Computed values

| Compound | Space group | Functional | Mean atomic volume [A^3/atom] |
|---|---|---|---|
| rhombohedral Be1 Hg3 S1 Te3 | R3m | DFT-PBEsol | 28.5 |